1. PtNiCuAl3 (P3m1), neutral Cu-on-Pt antisite, 36-atom cell, from the pure elements: DFT (r2SCAN) formation energy E_f 1.82 eV
2. Tl2Cu2SnSe4 (No. 42), neutral tin-on-selenium antisite defect (site 1 of 2), 36-atom cell, from the pure elements: hybrid DFT (HSE06) (remark: doubtful: it includes the strain energy of another functional's geometry) formation energy E_f 2.13 eV
3. Cd4Zn4S7Te (No. 6), neutral zinc vacancy defect (site 2 of 4), 32-atom cell, from the pure elements: DFT (r2SCAN) formation energy E_f 3.40 eV
4. BaMo6Te6 (P-6), neutral Te vacancy (site 1 of 2), 26-atom cell, from the pure elements: optB88-vdW (remark: doubtful: it includes the strain energy of another functional's geometry) formation energy E_f 2.50 eV
5. AcPtI, neutral actinium vacancy defect in a sheet, 24-atom cell, from the pure elements: DFT-PBEsol formation energy E_f 3.92 eV
6. Ti6Cr2C3N5 (P1), neutral C vacancy (site 2 of 3), 32-atom cell, from the pure elements: DFT-PBEsol formation energy E_f 0.72 eV
7. CuHg2GaSe4 (No. 121), neutral copper-on-gallium antisite defect, 32-atom cell, from the pure elements: r2SCAN+rVV10 formation energy E_f 1.60 eV
8. Ga5Al2P7 (No. 160), neutral phosphorus vacancy defect (site 3 of 7), 42-atom cell, from the pure elements: optB88-vdW (remark: doubtful: it includes the strain energy of another functional's geometry) formation energy E_f 3.03 eV
9. CaTi2Ir2 (I4/mmm), neutral Ir interstitial, 25-atom cell, from the pure elements: DFT-PBEsol formation energy E_f 0.98 eV
10. Hf2Pd2Cu2InGa (No. 115), neutral hafnium vacancy defect (14-fold site), 32-atom cell, from the pure elements: DFT-PBEsol formation energy E_f 1.72 eV
11. Pt4Ni3 (R3), neutral Pt-on-Ni antisite, 28-atom cell, Pt-rich: N12 (remark: doubtful: it includes the strain energy of another functional's geometry) formation energy E_f -0.10 eV
12. MgHf3Pd4 (No. 123), neutral hafnium vacancy defect (site 3 of 3), 32-atom cell, from the pure elements: PET-OMat-S (machine-learned potential) formation energy E_f 1.28 eV
13. Pb7SSe4Te2 (No. 12), neutral tellurium vacancy defect, 42-atom cell, from the pure elements: DFT-PBEsol formation energy E_f 2.02 eV
14. Au6Ag5Cu (Immm), neutral Au vacancy (next to 6 Ag, 4 Au and 2 Cu), 36-atom cell, from the pure elements: MACE-MPA-0 (machine-learned potential) formation energy E_f 0.81 eV
15. CaYPd6 (P-6m2), neutral Ca-on-Pd antisite (site 2 of 2), 24-atom cell, from the pure elements: DFT-PBEsol formation energy E_f -0.23 eV
16. La5Co2Ge (Fmmm), neutral Ge vacancy, 32-atom cell, from the pure elements: hybrid DFT (HSE06) (remark: doubtful: it includes the strain energy of another functional's geometry) formation energy E_f 2.38 eV